{"formula": "amorphous In-Ga-Zn-O (In:Ga:Zn = 1:1:2)", "case": "Ga atom (with a share of the trapped electrons; neighbours O at 1.86, 1.93 and 1.99 Å; nearest metal Zn at 2.39 Å; 4.5 Å from the defect) at an O vacancy holding one H (charge -1; as H on metal; the missing O was bonded to 1 Ga and 2 Zn; nearest metals Zn at 1.6 Å, Zn at 1.9 Å, Ga at 2.0 Å, Zn at 2.9 Å and Ga at 3.3 Å)", "xc": "LAK on r²SCAN geometries", "remark": "such values missed their lab check; a learned potential made the glass; it may ionize in a larger cell; metals trap two of the electrons, and in HSE06 such forms are almost never as stable as charge +1", "quadrupole coupling C_Q of ⁷¹Ga [MHz]": -29.2, "field-gradient asymmetry η": 0.29}
{"formula": "gas-phase dissociative ionization e⁻ + MoCp(allyl)(CO) → MoCp(CO) + allyl⁺ + 2 e⁻", "xc": "ωB97M-V//ωB97X-D3(BJ)", "remark": "not checked against measurements; a ground state's spin is unsure", "thermochemical threshold energy at 0 K [eV]": 11.43}
{"formula": "bond cleavage in gaseous TiOF2⁻ yielding TiOF⁻ and a neutral F atom", "xc": "ωB97M-V//ωB97X-D3(BJ)", "remark": "not checked against measurements; a ground state's spin is unsure", "dissociation energy at 0 K [eV]": 6.81}
{"formula": "gas-phase ion-pair dissociation e⁻ + MoO2Br2 → MoOBr2⁺ + O⁻ + e⁻", "xc": "PBE0-D3(BJ)//ωB97X-D3(BJ)", "remark": "not checked against measurements", "thermochemical threshold energy at 0 K [eV]": 13.42}
{"formula": "HCO* dissociation into CO* + H* on ScSi(010) (Sc/Si termination, c < a < b setting)", "xc": "optB88-vdW//rev-vdW-DF2", "remark": "the same calculation in rev-vdW-DF2 missed its lab check; the program warned about an electronic state", "activation barrier from the adsorbed reactant [eV]": 0.67}
{"formula": "tetragonal (P42/nmc) ZrO2 co-doped with 12.5 at.% In and 12.5 at.% Ta (cation basis)", "case": "σ = 0, single SQS configuration, Zr24In4Ta4O64", "xc": "r2SCAN", "remark": "not checked against measurements; the tetragonal cell is distorted, and is tetragonal only on average", "mean optical permittivity": 4.97}
{"formula": "HfO2 (hafnium oxide)", "case": "struck O lattice atom, monoclinic baddeleyite structure, axes a < b < c, β = 99°, bonded to 4 Hf, 192-atom cell at 0 K, kicked along [0.99 -1 -0.94], 71° from pointing at a bonded neighbour, on a line that passes 0.1 Å from the O atom 3.6 Å ahead", "xc": "r²SCAN molecular dynamics", "greatest kinetic energy of any other atom (after a recoil of 11.9 eV) [eV]": 2.3}
{"formula": "Pt2Ga3", "sg": "P-3m1", "case": "r2SCAN structure", "xc": "r2SCAN", "product ρλ of resistivity and mean free path (constant mean free path, along a) [×10⁻¹⁶ Ω m²]": 13.1, "product ρλ of resistivity and mean free path (constant mean free path, along c) [×10⁻¹⁶ Ω m²]": 25.4, "product ρλ of resistivity and mean free path (constant mean free path, from the conductivity's mean over directions) [×10⁻¹⁶ Ω m²]": 15.7}